DFT results

Within PET-OMat-S (machine-learned potential), Mn2AlZn in P4/mmm is found to have an enthalpy of mixing ΔH_mix from the Pm-3m end members MnAl and MnZn of 17.90 meV/atom.